Simulation summary

| compound | system | method | remark | result |
|---|---|---|---|---|
| AlN(0001) with 75% of the surface Al atoms bearing NH₂ and 25% bearing NH₃ | (ethylcyclopentadienyl)(pyrrolyl)ruthenium adsorbed, in-plane cell area 1.00 nm² | ωB97M-V//r2SCAN+rVV10 | not checked against measurements; the polar slab has an unscreened field | ΔE_ads for the molecularly adsorbed state (negative = stable) -0.89 eV |
| α-cristobalite SiO₂(101) with 4.9 Q3 silanols per nm² | etch step (*O)3SiF + H2O(g) → (*O)2SiF(OH) + *OH (H2O breaking the Si-O back bond), 1.63 nm² slab cell | HSE06-D3(BJ)//r2SCAN+rVV10 | r2SCAN+rVV10 missed its lab check on barriers; a higher saddle may lie on the way | activation energy from the adsorbed state 1.79 eV; saddle-point energy relative to the separated reactants 1.13 eV; reverse barrier 0.59 eV |
| clean Si0.25Ge0.75(001)-2×1 | reaction AsH3(g) → AsH2* + H* (dissociative adsorption) at the two atoms of one dimer (bare Si and bare Si), 2.51 nm² cell | r2SCAN+rVV10 | one random arrangement of the alloy | TS distance between the As and Si atoms that become bonded 2.40 angstrom; TS distance between the H and Si atoms that become bonded 2.15 angstrom; TS bond length of the As–H bond that is cleaved 1.64 angstrom; lower bound on the imaginary vibrational wavenumber of the transition state 829 cm-1 |
| RhH(PF3)4 adsorbed on Si-terminated MnP-type RhSi(011) (axes b < a < c) precovered with 5.1 I per nm² | slab cell with a surface area of 1.58 nm² | r2SCAN+rVV10//rev-vdW-DF2 | the same calculation in rev-vdW-DF2 missed its lab check on clean surfaces; the search may have missed a lower arrangement of the layer | adsorption energy, with more negative values meaning stronger binding -0.53 eV; coverage-induced change in adsorption energy from the clean surface (positive if weaker) 0.26 eV |